DFT results

Compound  System  Theory  Remark  Biaxial strain of the α-In2Se3-type Al2Se3 layer [%]  Magnitude of the electrostatic potential step across a lone α-In2Se3-type Al2Se3 layer on this lattice [V]  Biaxial strain of the ZrSe2 layer [%]
monolayer ZrSe2 on a polar monolayer of α-In2Se3-type Al2Se3  1×1 on 1×1 cells, the polar layer strained to fit  r2SCAN+rVV10  not checked against measurements  1.16  1.912  0.00